Calculated properties

* Pd8AgGa2 [C2/m]: r2SCAN interband ε2 (3 eV) 11, interband ε2 (5 eV) 5.6
* Ba2Pt6GaAl [R-3m]: r2SCAN interband ε2 (0.5 eV) 52, interband ε2 (0.75 eV) 41, interband ε2 (1 eV) 30, interband ε2 (1.25 eV) 23, interband ε2 (1.5 eV) 31, interband ε2 (2 eV) 18